Calculated properties

PBEsol run on barium calcium fluoride BaCa2F6 (P-3m1, #164), (0001) biaxial strain, ε = +1.6% finished: computed VBM–CBM gap = 6.54 eV
PBEsol run on K2La2SiC3O12 (Pm, #6) finished: computed VBM–CBM gap = 3.29 eV
LDA run on strontium zirconium titanium oxide Sr3ZrTi2O9 (Cmmm, #65), (001) biaxial strain, ε∥ = -2.25%, ε⊥ = 0 finished: computed VBM–CBM gap = 2.16 eV
revPBE run on gallium aluminum nitride GaAlN2 (P3m1, #156) finished: computed VBM–CBM gap = 2.26 eV
rev-vdW-DF2 run on HfSSe (P3m1, #156) finished: computed VBM–CBM gap = 0.67 eV
B3LYP run on orthorhombic GeS (Pnma) finished: computed VBM–CBM gap = 2.54 eV; vs expt.: band gap 1.8 eV (300 K)
HSE06 run on Sn2Si3Ge5 (R3m, #160) (remark: doubtful: the step to a band edge, which was taken from another method's bands, may not hold here) finished: computed VBM–CBM gap = 0.00 eV
HSE06@PBE run on WMo3S5Se3 (Cm) finished: computed VBM–CBM gap = 1.20 eV